Calculated properties

Hg2SSe (P-4m2, #115), at the lattice parameters of Cd2SSe / DFT-PBEsol / mean distance to the nearest neighbour: 2.560 Å / mean distance from the Hg site to its 4 nearest neighbours: 2.582 Å
PtCd2Zn (P4/mmm, #123), +2% strain along [001], no Poisson relaxation / DFT-PBEsol / mean distance to the nearest neighbour: 2.848 Å / shortest distance from Pt to its first shell of neighbours: 2.843 Å / longest distance from Pt to its first shell of neighbours: 2.887 Å
VFeSb (F-43m), on the lattice of NbFeSb / DFT-PBEsol / mean distance to the nearest neighbour: 2.550 Å / mean distance from the V site to its 4 nearest neighbours: 2.550 Å
Al2PSb (P-4m2, #115), +2.4% strain along [100], no Poisson relaxation / DFT-PBE / mean distance to the nearest neighbour: 2.510 Å / shortest distance from Al to its first shell of neighbours: 2.456 Å / longest distance from Al to its first shell of neighbours: 2.661 Å
γ-Si3N4 (Fd-3m), +1% biaxial strain in the (001) plane, other dimensions held / DFT-PBEsol / mean distance to the nearest neighbour: 1.816 Å / shortest distance from Si to its first shell of neighbours: 1.789 Å / longest distance from Si to its first shell of neighbours: 1.895 Å
GeBi2Te4, two-dimensional crystal, strained +1% along both in-plane axes / DFT-PBEsol / mean distance to the nearest neighbour: 3.006 Å / height between the outermost atoms: 11.01 Å / shortest distance from Ge to its first shell of neighbours: 2.827 Å / longest distance from Ge to its first shell of neighbours: 2.827 Å
ScPb2BiO6 (Imm2), on the lattice of ScPb2SbO6 / DFT-PBE / mean distance to the nearest neighbour: 2.102 Å / mean distance from the Bi site to its 6 nearest neighbours: 2.074 Å
In2Te3, two-dimensional crystal / DFT-PBEsol / mean distance to the nearest neighbour: 2.912 Å / height between the outermost atoms: 6.998 Å / lattice constant a: 4.190 Å / mean distance from the In site to its 6 nearest neighbours: 2.991 Å
RuAl (Pm-3m, #221), at the lattice parameters of RuSi / DFT (LDA) / mean distance to the nearest neighbour: 2.511 Å / mean distance from the Al site to its 8 nearest neighbours: 2.511 Å
Ca2Cd2SbAsI2 (Fmm2), +2.4% shear strain between [001] and [100] / DFT-PBE / mean distance to the nearest neighbour: 2.799 Å / shortest distance from As to its first shell of neighbours: 2.568 Å / longest distance from As to its first shell of neighbours: 2.863 Å
InBi3Te3 (R3m, #160), (0001) in-plane biaxial strain of +3%, no out-of-plane cell relaxation / PBE+D3(BJ) / mean distance to the nearest neighbour: 3.100 Å / shortest distance from In to its first shell of neighbours: 2.971 Å / longest distance from In to its first shell of neighbours: 3.407 Å
TaSiC2 (R3m, #160), -2.4% strain along [1-100], no Poisson relaxation / DFT-r2SCAN / mean distance to the nearest neighbour: 1.938 Å / shortest distance from Ta to its first shell of neighbours: 2.030 Å / longest distance from Ta to its first shell of neighbours: 2.169 Å
HgS (P3221, #154), at the lattice parameters of HgSe / DFT-PBE / mean distance to the nearest neighbour: 2.369 Å / mean distance from the S site to its 2 nearest neighbours: 2.369 Å
Ta2Al3C4 (P63/mmc, #194), (11-20) in-plane biaxial strain of +2%, no out-of-plane cell relaxation / DFT-r2SCAN / mean distance to the nearest neighbour: 2.069 Å / shortest distance from Ta to its first shell of neighbours: 2.221 Å / longest distance from Ta to its first shell of neighbours: 2.510 Å
AgCuAl2 (Imm2), on the lattice of NiCuAl2 / DFT-PBE / mean distance to the nearest neighbour: 2.497 Å / mean distance from the Ag site to its 12 nearest neighbours: 2.666 Å
ZrTe2 (P-3m1, #164), (0001) in-plane biaxial strain of +2%, no out-of-plane cell relaxation / PBE+D3(BJ) / mean distance to the nearest neighbour: 2.896 Å / shortest distance from Te to its first shell of neighbours: 2.896 Å / longest distance from Te to its first shell of neighbours: 2.896 Å
Zn2SnGeO6 (R3), -4.5% biaxial strain in the (0001) plane, other dimensions held / DFT-PBE / mean distance to the nearest neighbour: 1.906 Å / shortest distance from Zn to its first shell of neighbours: 1.936 Å / longest distance from Zn to its first shell of neighbours: 1.953 Å
CuBiNF (R3m, #160), at the lattice parameters of CuBiNH / rev-vdW-DF2 / mean distance to the nearest neighbour: 2.229 Å / mean distance from the F site to its 3 nearest neighbours: 2.160 Å
Sn2SiGe7C10 (C2, #5), applied [100]–[001] shear of +2.25% / DFT-PBE / mean distance to the nearest neighbour: 1.998 Å / shortest distance from Ge to its first shell of neighbours: 1.992 Å / longest distance from Ge to its first shell of neighbours: 2.037 Å
Cs2PNO6 (Pm, #6), (100) in-plane biaxial strain of +2%, no out-of-plane cell relaxation / DFT-PBEsol / mean distance to the nearest neighbour: 1.709 Å / shortest distance from Cs to its first shell of neighbours: 3.022 Å / longest distance from Cs to its first shell of neighbours: 3.719 Å
AgZn (Fd-3m), on the lattice of AgCd / DFT-PBEsol / mean distance to the nearest neighbour: 2.870 Å / mean distance from the Zn site to its 8 nearest neighbours: 2.870 Å
BiSbSe2Te (R3m, #160), +2% strain along [1-100], no Poisson relaxation / PBE+D3(BJ) / mean distance to the nearest neighbour: 2.946 Å / shortest distance from Sb to its first shell of neighbours: 2.835 Å / longest distance from Sb to its first shell of neighbours: 3.000 Å
ZrV2N3 (Immm), on the lattice of ZrTi2N3 / DFT-PBEsol / mean distance to the nearest neighbour: 2.082 Å / mean distance from the V site to its 6 nearest neighbours: 2.152 Å
In2SSeTe, two-dimensional crystal / DFT-PBEsol / mean distance to the nearest neighbour: 2.700 Å / height between the outermost atoms: 6.664 Å / lattice constant a: 3.955 Å / mean distance from the In site to its first shell of neighbours: 2.764 Å